DFT results

With r2SCAN, we obtain for intermetallic Ti6TaBi (#38) a number of electrons in occupied 3d states per Ti atom of 2.9, an occupied Ti 3d band center relative to the Fermi level of -1.10 eV, a number of electrons in occupied 5d states per Ta atom of 4.2, an occupied Ta 5d band center relative to the Fermi level of -1.32 eV, a number of electrons in occupied 6s states per Bi atom of 1.6 and an occupied Bi 6s band center relative to the Fermi level of -11.98 eV. Calculations on Y3TaO7 (P1) with r2SCAN yield a number of electrons in occupied 4d states per Y atom of 1.2, an yttrium 4d band centre (filled states only, valence band top at zero) of -2.40 eV, a number of electrons in occupied 5d states per Ta atom of 2.3, a tantalum 5d band centre (filled states only, valence band top at zero) of -3.89 eV, a number of electrons in occupied 2p states per O atom of 4.9 and an oxygen 2p band centre (filled states only, valence band top at zero) of -2.07 eV. With r2SCAN, we obtain for TlSr2IO6 (#146) a conduction-band density-of-states effective mass of 2.3 m_0, a conduction band effective density of states N_c at 300 K of 8.7e+19 cm^-3, an energy separation to the next conduction band of 1.65 eV, an effective mass of holes of 5.5 m_0, a valence-band density-of-states effective mass of 13 m_0 and an effective valence band density of states (300 K) of 1.2e+21 cm^-3. Calculations on Ba2LaWO6 (C2/m) with r²SCAN+U yield a separation of the two highest valence bands in the VBM spin channel of 2.33 eV. With r²SCAN+rVV10, we obtain for Fr2K3H5 (francium potassium hydride) (#12) a V_zz(Fr) of -5.14 ×10²¹ V/m² and a Fr quadrupolar asymmetry parameter η_Q of 0.51. With r2SCAN, we obtain for BaNd2In2O7 (barium neodymium indium oxide) (#136) an electron eff. mass (ab plane) of 0.35 m_0 and an electron m* (∥ c) of 0.47 m_0. Calculations on intermetallic Ca3ScRh8 (#160) with r2SCAN yield a reflectivity at 450 nm of 64 %, a reflectivity at 550 nm of 67 %, a reflectivity at 633 nm of 73 % and a reflectivity at 650 nm of 74 %. Calculations on Cs2CePd3F12 (cesium cerium palladium fluoride) (#166) with r2SCAN yield a theoretical band gap of 1.28 eV. Calculations on La2Sc2Ga2O (lanthanum scandium gallium oxide) (#139) with r2SCAN yield a mean ε2 over 800–2500 nm (interband only, no Drude term) of 31. When GdVO3 (Pnma) is measured, the density is 7.41 g/cm³ (perovskite, from unit-cell volume). Calculations on perovskite GdVO3 with r²SCAN+U yield a modulus of rigidity (G) of 90.0 GPa, a tensile modulus of 234 GPa, a Poisson ratio of 0.30, a density of 7.38 g/cm3, an incompressibility K of 194 GPa and a universal anisotropy of 0.14. With r²SCAN+rVV10, we obtain for Ba3V2S8 (R-3m) an elastic stiffness constant C11 of 66.0 GPa, an elastic stiffness constant C12 of 31.7 GPa, an elastic stiffness constant C13 of 27.4 GPa, an elastic stiffness constant C33 of 99.2 GPa, an elastic stiffness constant C44 of 17.6 GPa and an elastic stiffness constant C14 of 1.5 GPa. With HSE06, we obtain for NH4PO2N2H4 (P21/c) a theoretical band gap of 6.35 eV. With r2SCAN, we obtain for intermetallic Co5Ni6Ir (#71) a resistivity × MFP, worst axis of 9.27 ×10⁻¹⁶ Ω m² and a transport spin polarization of 37 %. With r²SCAN+U+rVV10 shifted to the HSE06 gap, we obtain for Tl2MnBr3F (#71) a refractive index at 589 nm for light polarized along a of 2.19, a n (E ∥ b, λ = 589 nm) of 2.29 and a refractive index n in the crystallographic c direction at λ = 589 nm of 2.26. With r2SCAN, we obtain for YPt2AlSi (yttrium platinum aluminum silicide) (#129) a theoretical band-gap energy (incl. SOC) of 0.00 eV. Calculations on BaMg2Ag (R3m) with r2SCAN yield a Bader partial charge averaged over Ba sites of 1.11 e, a Bader partial charge averaged over Mg sites of 0.84 e and a Bader partial charge averaged over Ag sites of -2.80 e. Calculations on intermetallic TaWMo (#107) with r2SCAN yield a V_zz(Ta) of 1.34 ×10²¹ V/m², a Ta quadrupolar asymmetry parameter η_Q of 0.00, an absolute value of eQV_zz/h at the tantalum nucleus of 103 MHz, a highest NQR transition frequency for Ta of 22.0 MHz, a V_zz(W) of -1.17 ×10²¹ V/m² and a W quadrupolar asymmetry parameter η_Q of 0.00. With r2SCAN, we obtain for intermetallic V2MoIn (#123) a bare conduction-electron plasma energy E_p of 1.95 eV, a lowest bare plasma energy over all polarisations of 1.34 eV, a first (lowest) plasmon energy of 15.97 eV, a solar absorptivity of the opaque material of 44 %, a daylight transmission at 10 nm thickness of 13 % and a width of the hyperbolic region of 0.00 eV. Calculations on double perovskite Sr2DySbO6 with r²SCAN shifted to the HSE06 gap yield an index of refraction at 589 nm almost perpendicular to the ab-plane of 1.89, a n (E ∥ b, λ = 589 nm) of 1.90 and a real part of the refractive index at 589 nm with the electric field 5° off the a axis of 1.90. With r²SCAN+rVV10, we obtain for CsScGeSe3 (#11) a conduction-band density-of-states effective mass of 0.93 m_0, a conduction band effective density of states N_c at 300 K of 2.2e+19 cm^-3, an energy separation to the next conduction band of 0.27 eV, an effective mass of holes of 1.0 m_0, a valence-band density-of-states effective mass of 2.4 m_0 and an effective valence band density of states (300 K) of 9.2e+19 cm^-3. Calculations on PtGe3P2 (#1) with r²SCAN shifted to the HSE06 gap yield a n(0) of 4.36, an electronic dielectric constant of 19.0, a refractive index at 589 nm of 4.80, a Δn(λ → ∞) of 0.330, a birefringence (λ = 589 nm) of 0.952 and a direct absorption onset at α = 1 μm⁻¹ of 0.97 eV. Calculations on intermetallic LiMgPdSn (#216) with r2SCAN yield a modulus of rigidity (G) of 40.8 GPa, a tensile modulus of 105 GPa, a Poisson ratio of 0.29, a density of 6.32 g/cm3, an incompressibility K of 82.8 GPa and a universal anisotropy of 2.4. Calculations on CdCl2-type manganese dichloride with r²SCAN+U+rVV10 yield an avg. spin mag. moment per Mn (own + induced) of 5 μB. With r2SCAN, we obtain for intermetallic CaPd7 (#225) an average volume per atom of 15.8 A^3/atom.